Simulation summary

A lanthanum-for-barium substitution (La_Ba) in Na2Ba2UO2S4 in P-1, No. 2 was studied in r2SCAN with HSE06 band edges (remark: further charges may be stable), where its number of unpaired spins in charge state +1 equals 0.00 and its number of unpaired spins in charge state 0 equals 1.